First-principles data

crystal & symmetry & theory & remark & highest Γ-point phonon frequency [1/cm] \\
\hline
Pb2ZnSi2O7 & P42/mnm & r²SCAN & without LO-TO splitting & 1039 \\
NdTaO4 & C2/c & r²SCAN & without LO-TO splitting & 810 \\